DFT results

DFT (PBEsol) gives NaLi2MoO4 in P-421m a DOS within ~0.4 eV of EF of 0.241 states/eV per atom, a spin polarisation near the Fermi level of 33.47 %, a highest spin magnetic moment among all atomic sites of 0.535 μB and an E − E(I-42m ordering) of 363.6 meV/atom.

r2SCAN meta-GGA gives orthorhombic Ga5CdFe in #40 (on the lattice of FeAl5Cd) a DOS within ~0.4 eV of EF of 0.344 states/eV per atom.

rev-vdW-DF2 predicts that IrRhZnAl in P42/mmc (remark: doubtful) has a DOS within ~0.4 eV of EF of 0.341 states/eV per atom.

rev-vdW-DF2 predicts that monoclinic Nb3WS7Te in #6 (+2.4% biaxial strain in the (001) plane) has a DOS within ~0.4 eV of EF of 0.622 states/eV per atom, an E(ε) − E(0) of 15.00 meV/atom and a mean biaxial stress (tension positive) of 4.985 GPa.